DFT results

The (100) surface plane of SrSi6 in No. 63 (outermost layer SrSi6, subsurface SrSi6) was studied in r²SCAN, where its surface energy equals 0.8 J/m2.
Within r2SCAN+rVV10 with HSE06 band edges, substitutional magnesium on the aluminum site (Mg_Al) in Al3DyCl12 in No. 151 (Wyckoff site 3b, x = 0.93, y = 0.07, z = 5/6) (remark: further charges may be stable) is found to have a zero phonon line (electron capture at charge 0) of 3.93 eV, a relaxation energy (electron capture at charge 0) of 2.37 eV, a mean phonon energy (electron capture at charge 0) of 28 meV, a lower bound on the Huang Rhys factor (electron capture at charge 0) of 85.3, a classical barrier to nonradiative capture (electron capture at charge 0) of 0.25 eV and an emission peak if radiative (electron capture at charge 0) of 1.55 eV.
Within r²SCAN, the (20-1) surface plane of Ti2SrO5 in No. 5 (outermost layer a half-occupied layer of Sr, subsurface O, from the bulk band edges) is found to have an electron affinity of 2.7 eV.
Within r2SCAN with HSE06 band edges, Li on Cd's site in Cd2OSe in I-42d is found to have a transition level above valence band (+1/-1) of 0.66 eV and a transition level below conduction band (+1/-1) of 0.17 eV.
The (010) surface plane of Tutton salt K2Ni(SO4)2·6H2O (outermost layer O, subsurface H, from the bulk band edges) was studied in HSE, where its ionization energy equals 7.5 eV.
The (100) surface of Ni2SiO4 in Fd-3m (ending in half a plane of Ni2O4 over Si, Ni2O4, Si, Ni2O4, Si, Ni2O4 and Si, from the bulk band edges) was studied in r2SCAN+U, where its ionization energy equals 7.4 eV.
Within r2SCAN with HSE06 band edges, an yttrium antisite on the gallium site (Y_Ga) in Ga4Y2Sr6O15 in No. 5 (4c site (0.01, 0.51, 0.23), most favorable growth conditions for this defect) is found to have a formation energy with Fermi level at valence band top (charge +2) of -1.08 eV, a formation energy with Fermi level at valence band top (charge +1) of -0.59 eV, a formation energy with Fermi level at valence band top (charge 0) of 0.82 eV, a formation energy with Fermi level at valence band top (charge -1) of 6.36 eV and a formation energy with Fermi level at valence band top (charge -2) of 10.12 eV.
Within r²SCAN, the (100) surface plane of WMg2O5 in No. 63 (outermost layer WMg2O5, subsurface WMg2O5, from the bulk band edges) is found to have an ionization energy of 7.1 eV.
Within r2SCAN+rVV10 with HSE06 band edges, a silver vacancy (V_Ag) in SnCdAg2Se2S2 in No. 42 is found to have a transition level above valence band (0/-1) of 0.05 eV and a transition level below conduction band (0/-1) of 0.86 eV.
The (101) surface of CrMoO4F in P4/nmm (ending in half a plane of O over half a plane of F, half a plane of O and Mo) was studied in r2SCAN+U, where its outer atoms move out from slab middle (O) equals 0.07 Å.
Zr on Sc's site in spinel MgSc2Se4 in Fd-3m was studied in HSE, where its transition level above valence band (+1/0) equals 1.79 eV and its transition level below conduction band (+1/0) equals 0.24 eV.
Within r2SCAN with HSE06 band edges, substitutional titanium on the tantalum site (Ti_Ta) in InTaP2O12S in No. 9 (remark: further charges may be stable) is found to have a transition level above valence band (0/-1) of 1.67 eV, a transition level below conduction band (0/-1) of 3.37 eV, a transition level above valence band (-1/-2) of 4.81 eV and a transition level below conduction band (-1/-2) of 0.23 eV.
Substitutional magnesium on the yttrium site (Mg_Y) in M'-type TaYO4 was studied in r2SCAN with HSE06 band edges, where its unpaired electrons (charge +3) equals 0.00, its unpaired electrons (charge +2) equals 1, its unpaired electrons (charge +1) equals 0.00, its unpaired electrons (charge 0) equals 1 and its unpaired electrons (charge -1) equals 0.00.
Within r2SCAN+rVV10, NaSbAt4 in No. 12 is found to have a volume of 41 Å³/atom.
Within r²SCAN, the (110) surface plane of Sn2ZnBeAs4 in No. 121 (outermost layer a half-occupied layer of As, subsurface BeZnAs2, from the bulk band edges) is found to have an ionization energy of 5.1 eV.
Within r²SCAN, a neutral Si vacancy in CrCoSi in Pnma (Si-rich) is found to have a unrelaxed formation energy of 4.40 eV and a change of net moment of 1.9 μB.